Calculated properties

- amorphous In-Ga-Zn oxide (In:Ga:Zn = 1:4:1), Ga atom (with a share of the trapped electrons; neighbours O at 1.85, 1.87 and 1.97 Å; nearest metal Ga at 2.42 Å; 1.68 Å from the defect) at an O vacancy holding one H (charge -1; as H on metal; the missing O was bonded to 3 Ga; nearest metals Ga at 1.6 Å, Ga at 1.7 Å, Ga at 2.1 Å, Ga at 3.4 Å and Ga at 3.5 Å): r2SCAN ΔSCF (remark: not checked against measurements; a learned potential made the glass; metals trap two of the electrons, and in HSE06 such forms are almost never as stable as charge +1; without the cell's charged background, about 0.2 eV higher per unit of positive charge) gallium 2p core-level binding energy minus its mean value in the film without defects -0.71 eV
- ferroelectric orthorhombic HfO2, Zr_Hf-Y_Hf pair, q = 0, S = 1/2, approximately C1 symmetry: r2SCAN on HSE06 geometries (remark: the electron may be partly the host's own) total hafnium spin population -0.04 electrons, total oxygen spin population 1.04 electrons, total yttrium spin population 0.00 electrons, total zirconium spin population 0.00 electrons
- ordered GeSe0.25S0.75 in No. 2, Ir_Ge center, ordered alloy, 2i site coordinated by 2 S and 1 Se, mean distance 2.48 Å: DD-RSH-CAM upper limit of the stable charge-state range 1 e, lowest charge state that is stable -3 e
- ordered In₀.₇₅Al₀.₂₅As in P4̄3m, bromine substitutional on arsenic, ordered alloy, elemental reference states for all atomic chemical potentials: rev-vdW-DF2 with HSE06 band edges (remark: not checked against measurements) defect formation energy at mid-gap 0.09 eV, most stable charge state with the Fermi level at midgap 2 e
- excess Mo atom in non-crystalline ZrO2, charge state +3, averaged over the lowest-energy site in each cell: r2SCAN (remark: a learned potential made the glass) net atomic charge of Mo from Bader analysis 1.93 e, net spin moment 3 μB
- a free-standing (001) film of 6 cation layers cut from antipolar orthorhombic (Pbca) ZrO2, indexed on a 10.1 × 5.3 × 5.1 Å cell, with 2 HF taken up on each face per 53 Å² cell: r2SCAN on r2SCAN+rVV10 geometries (remark: not checked against measurements; sensitive to the arrangement of H) abs(E_vac(top face) − E_vac(bottom face)) 0.00 eV
- Si2N2O in Cmc21, C migration by the interstitial mechanism, path: the lowest for long-range travel, charge 0: r2SCAN (remark: a rival form or path lies close; not checked against measurements) migration volume ΔV_m = ∂E_m/∂P 3.6 Å³, dE_m/dε for in-plane biaxial strain, (001) plane (ε > 0 in tension) -25 meV/%, strain derivative of the migration barrier for uniaxial stress along [100] (tensile strain positive) 1 meV/%
- rutile SnO2, Al_Sn-Al_Sn pair, energetically preferred configuration in each charge state: r2SCAN (remark: the pair may not be bound; not checked against measurements) (−1/−2) level relative to the valence band maximum 0.74 eV, pressure coefficient of the (-1/-2) transition level relative to the valence band maximum 5 meV/GPa, pressure dependence of the (-1/-2) level depth below E_C, d(E_C − E_T)/dP 49 meV/GPa
- amorphous In-Zn oxide (In:Zn = 1:1), H atom (neighbours In at 1.95 Å (which has 5 O), In at 2.07 Å (5 O); nearest O at 2.81 and 2.94 Å) at an O vacancy holding one H (charge -1; as H on metal; the missing O was bonded to 3 In; nearest metals In at 2.1 Å, In at 2.2 Å, In at 2.3 Å, Zn at 3.1 Å and Zn at 3.2 Å): LAK on r2SCAN geometries (remark: such values missed their lab check, which had only other elements; a learned potential made the glass; it may ionize in a larger cell; metals trap two of the electrons, and in HSE06 such forms are almost never as stable as charge +1) C_Q (e²qQ/h) of ²H 0.052 MHz, asymmetry η_Q of the quadrupole coupling tensor 0.08
- SiH2I2* → SiHI2* + H* on I-precovered, Si-terminated tetragonal WSi2(112) (5.6 I/nm²), in-plane cell area 1.24 nm²: RPBE//rev-vdW-DF2 (remark: the surface itself rearranges; the layer rearranges into a higher form than its reference, and a lower one may exist; the layer has a lower arrangement that the search missed; the barrier may be too high, as the path starts above the reactants' lowest state; may include a further rebuilding of the surface; a lower path, on which other bonds change too, may exist) reverse barrier referenced to the products adsorbed separately 2.16 eV
- gaseous Y(SH)3, name: tris(sulfanyl)yttrium: G0W0@ωB97X-D3(BJ)//ωB97X-D3(BJ) (remark: not checked against measurements) vertical ionization energy from occupied level 1 (counted from the HOMO, degenerate levels as one) 10.0 eV, vertical ionization energy from occupied level 2 (counted from the HOMO, degenerate levels as one) 10.3 eV, vertical ionization energy from occupied level 3 (counted from the HOMO, degenerate levels as one) 11.0 eV, vertical ionization energy from occupied level 4 (counted from the HOMO, degenerate levels as one) 13.9 eV, vertical ionization energy from occupied level 5 (counted from the HOMO, degenerate levels as one) 21.6 eV, vertical ionization energy from occupied level 6 (counted from the HOMO, degenerate levels as one) 33.3 eV
- the reaction COH* → CO* + H* on Al-terminated NiAl(100): harmonic transition-state theory on RPBE//rev-vdW-DF2 (remark: only an estimate, as no saddle converged) log10 of the rate constant of the forward reaction in s⁻¹ at 200 °C 2.4, log10 of the rate constant of the forward reaction in s⁻¹ at 300 °C 4.0, log10 of the rate constant of the forward reaction in s⁻¹ at 400 °C 5.2, log10 of the backward rate constant in site⁻¹ s⁻¹ at 300 °C and unit coverages -4.1